Calculated properties

With r2SCAN+rVV10, we obtain for Ag<sub>2</sub>InNi (I4/mmm) (remark: doubtful) a mean Fermi velocity of 8.763 10⁵ m/s.

Calculations on AgCu2Pt (I-4m2) with DFT (PBEsol) (remark: doubtful) yield a mean Fermi velocity of 7.714 10⁵ m/s.

With TM, we obtain for RhSr<sub>2</sub> (Fm-3m) a mean Fermi velocity of 3.194 10⁵ m/s.

Calculations on ReRhZr<sub>2</sub> (P4/mmm) with LAK (remark: doubtful) yield a mean Fermi velocity of 4.981 10⁵ m/s.

With hybrid DFT (HSE06), we obtain for SrMgAu2 (P4/mmm) (remark: doubtful) a mean Fermi velocity of 8.403 10⁵ m/s.

With DFT (LDA), we obtain for LuMg<sub>2</sub>Sr (P4/mmm) (remark: doubtful) a mean Fermi velocity of 2.641 10⁵ m/s.

Calculations on PtRuW<sub>2</sub> (P4/mmm) with DFT (PBEsol) yield a mean Fermi velocity of 6.326 10⁵ m/s, a shear modulus (Hill average) of 183.3 GPa, a Young's modulus (Hill average) of 464.7 GPa, an elastic constant C11 of 476.3 GPa, an elastic constant C12 of 298.1 GPa and an elastic constant C13 of 225.0 GPa.

Calculations on 4H-Cu with DFT (LDA) (remark: doubtful) yield a mean Fermi velocity of 9.969 10⁵ m/s.

Calculations on AlMgZr<sub>2</sub> (Cmmm) (same cell size and shape as Zr<sub>2</sub>ZnAl) with N12-SX (remark: doubtful) yield a mean Fermi velocity of 4.522 10⁵ m/s.

Calculations on CuNb (Cmcm) with mTASK (remark: doubtful) yield a mean Fermi velocity of 4.947 10⁵ m/s.

With HSE12s, we obtain for Ir<sub>3</sub>Ru (Pm-3m) (remark: doubtful) a mean Fermi velocity of 7.955 10⁵ m/s.

Calculations on TiW<sub>3</sub> (Fm-3m) (same cell size and shape as W<sub>3</sub>Mo) with DFT (r2SCAN) yield a mean Fermi velocity of 5.836 10⁵ m/s, a Drude plasma energy (mean over directions) of 7.430 eV and a resistivity times mean free path, ρλ (mean over directions) of 6.359 10⁻¹⁶ Ω m².